DFT results

Task: estimate the DFT-r2SCAN result for HfCo15Ga16 (Fm-3m).
Answer: bulk modulus 173 GPa